1. Sc2SnSiO7 in Cm: rigid-ion Morse (force field) (remark: doubtful: it relaxed to a cell whose proportions differ from the given one's by over 8%) lowest Γ-point phonon frequency excluding acoustic modes (imaginary reported as negative) -56.87 cm⁻¹
2. HfWGa6 in #12: SevenNet-l3i5 (machine-learned potential) lowest Γ-point phonon frequency excluding acoustic modes (imaginary reported as negative) 51.25 cm⁻¹